compound & symmetry & theory & worst-axis resistivity scaling figure of merit ρ_0 × λ [×10⁻¹⁶ Ω m²] \\
\hline
Au4 Mn2 Pd3 & C2/m & DFT-r2SCAN & 20.5 \\